Crystal	Case	Functional	Remark	C_Q (e²qQ/h) of ⁶⁷Zn [MHz]	EFG tensor asymmetry
amorphous Ga-Zn mixed oxide with a molar Ga-to-Zn ratio of 2:1	Zn atom (bonded to 5 O; 2.66 Å from the defect) at interstitial H (charge -1; as a hydroxyl; nearest metals Ga at 2.4 Å, Zn at 2.7 Å, Ga at 2.7 Å, Ga at 3.0 Å and Zn at 3.1 Å)	DFT-r2SCAN	such values missed their lab check; a learned potential made the glass; metals trap two of the electrons	-23.3	0.75
amorphous In-Zn mixed oxide with a molar In-to-Zn ratio of 5:1	Zn atom (bonded to 4 O; to 5 O without the defect; 3.13 Å from the defect) at an O vacancy holding one H (charge +1; as H on metal; the missing O was bonded to 4 In; nearest metals In at 2.0 Å, In at 2.4 Å, In at 2.5 Å, In at 2.7 Å and Zn at 3.1 Å)	DFT-r2SCAN	such values missed their lab check; a learned potential made the glass	44.8	0.42